Simulation summary

Calculations on a Ga atom (bonded to 4 O; 3.25 Å from the defect) at an O vacancy holding one H (charge -1; as H on metal; the missing O was bonded to 1 In and 3 Zn; nearest metals Zn at 1.7 Å, Zn at 1.9 Å, Zn at 2.6 Å, In at 3.1 Å and Ga at 3.3 Å) in InGaZnO4 in the amorphous state with DFT-r2SCAN (remark: not checked against measurements; a learned potential made the glass; metals trap two of the electrons, and in HSE06 such forms are almost never as stable as charge +1; without the cell's charged background, about 0.2 eV higher per unit of positive charge; with the core hole its sign may differ) yield a Ga 1s BE shift (initial state only) vs. mean Ga BE of the defect-free film of 0.00 eV and an initial-state ΔBE(Ga 1s) vs. the same atom without the defect of 0.36 eV.